Calculated properties

[r2SCAN+rVV10] fluorinated bixbyite In2O3(111) with 3.4 F/nm², ligand transfer F* + Sn(acac)2 → acac* + SnF(acac), which hands acac to a top In atom (originally bonded to 3 O and 3 F), 1.78 nm² cell (remark: not checked against measurements; the product has a lower form): energy change of reaction, separated reactants to products after desorption = -0.06 eV, ΔE_des of the gaseous product = 2.00 eV
[r2SCAN+rVV10//rev-vdW-DF2] dissociation of adsorbed Hacac into adsorbed acac and H on Rh(111), Hacac: acetylacetone (enol), acac: acetylacetonate (remark: not checked against measurements; the slab's lower magnetic state isn't used): reaction energy with each species adsorbed separately = -0.18 eV
[optB88-vdW//r2SCAN+rVV10] pristine C54-TiSi2(001), reaction MoO2Cl2 → MoO2Cl* + Cl* at a full inhibitor layer of ethanol (bound by EtOH → C2H5O* + H*; 5.1 per nm²), less one molecule per cell,, 1.57 nm² cell (remark: not checked against measurements; other bonds change too; the inhibitors move aside, over an unknown barrier; the slab has a lower form): final-state energy with products adsorbed, relative to reactants at infinite separation = -2.26 eV
[rev-vdW-DF2] CHCHCHCHC* → CHCHCH* + CHC* on Al/Ni-terminated NiAl(110) (remark: not checked against measurements): reaction energy with each species adsorbed separately = 0.59 eV
[rev-vdW-DF2] the reaction SiH2OC(CH3)(CHC(CH3)(O))* → SiHOC(CH3)(CHC(CH3)(O))* + H* on Ru(0001) (remark: not checked against measurements): reaction energy with each species adsorbed separately = -0.09 eV
[rev-vdW-DF2 on r2SCAN+rVV10 geometries] amorphous Si2N2O network, reaction Si-O + HBr → Si-Br + H-O of one molecule with one Si-O bond, at one 1.6 Å bond picked as typical, with the attacked Si bonded to 3 O and 1 N, and the leaving O to 2 Si at an angle of 145° to the bond (remark: the same calculation in r2SCAN+rVV10 missed its lab check on reaction energies; a learned potential made the glass; other bonds change too; the attacked bond doesn't fully break): energy of reaction from the separated gas molecule and glass, negative when energetically favored = 2.23 eV
[rev-vdW-DF2 on r2SCAN+rVV10 geometries] methyl-terminated OSG (SiCOH) with Me/Si ≈ 0.67 (Si27C18O45H54 cell), reaction Si-CH3 + HCl → Si-Cl + CH4 of one molecule with one Si-CH3 bond, at one 1.85 Å bond picked as typical, with the attacked Si bonded to 3 O and 1 C, and the leaving C to 3 H and 1 Si at angles of 108°, 112° and 113° to the bond (remark: the same calculation in r2SCAN+rVV10 missed its lab check on reaction energies; the glass is a bond-switching model): E_products − E_reactants (free molecule and empty glass as reactants, byproduct removed to the gas phase) = -1.00 eV
[optB88-vdW//rev-vdW-DF2] surface reaction MoO(NH)Cl(ads) → MoOCl(ads) + NH(ads) on Mo/N-terminated β-Mo2N(001) (remark: this method puts whole depositions too far uphill): reaction energy with each species adsorbed separately = -0.43 eV
[HSE06-D3(BJ)//r2SCAN+rVV10] a-Si3N4 slab terminated by NH2 (4.3 nm⁻²) and NH (4.3 nm⁻²), reaction [C6H5S]* + Mo(CO)6 → [C6H5S]Mo(CO)5* + CO at a full inhibitor layer of benzenethiol (bound by PhSH + NH2* → C6H5S* + NH3; 3.4 per nm²), 1.16 nm² cell (remark: not checked against measurements; its edge-sharing tetrahedra may be unusually reactive; one patch of a glass that a learned potential made; the slab has a lower form): final-state energy with products adsorbed, relative to reactants at infinite separation = 1.55 eV
[rev-vdW-DF2] the reaction CH3CH(CH3)CH3* → CH3CH(CH2)CH3* + H* on Al/Rh-terminated RhAl(110) (remark: not checked against measurements): reaction energy with each species adsorbed separately = 0.39 eV
[rev-vdW-DF2] loss of the N(CH3)2 ligand from Nb(N(CH3)2)* to give Nb* + N(CH3)2* on the Si termination of NbSi2(10-12) (remark: this method puts whole depositions too far uphill; the surface itself rearranges): reaction energy with each species adsorbed separately = 0.18 eV
[rev-vdW-DF2] Al(C2H5)* + H* → Al* + C2H6* on Al/Co-terminated CoAl(110) (remark: this method puts whole depositions too far uphill): reaction energy with each species adsorbed separately = 0.86 eV
[RPBE//rev-vdW-DF2] reaction Mo(acac)* → Mo(CH3C(O)CC(CH3)O)* + H* on Mo(110), acac: acetylacetonate (remark: this method puts whole depositions too far uphill): reaction energy with each species adsorbed separately = -0.41 eV
[RPBE//rev-vdW-DF2] surface reaction CH2CNCH2_ads → CH2CN_ads + CH2_ads over Cu(111) (remark: not checked against measurements): reaction energy with each species adsorbed separately = 0.66 eV
[RPBE//rev-vdW-DF2] reaction MoO2Cl2* + SiCl3* → MoO2Cl* + SiCl4* on Mo/Si-terminated tetragonal MoSi2(110) (remark: this method puts whole depositions too far uphill): reaction energy with each species adsorbed separately = 0.43 eV
[rev-vdW-DF2] the reaction CH2N* → HCN* + H* on Si-terminated Mo3Si(110) (remark: not checked against measurements): reaction energy with each species adsorbed separately = 0.60 eV